{"compound": "ordered W0.5Mo0.5S1.75Se0.25", "space_group": "Pm", "system": "-2.4% biaxial strain in the (001) plane", "method": "PBE+D3(BJ)", "m_h* (harmonic average over directions) [m₀]": 0.859, "strain energy [meV/atom]": 19.31, "average in-plane stress (σ_xx + σ_yy)/2 (tensile > 0) [GPa]": -7.420}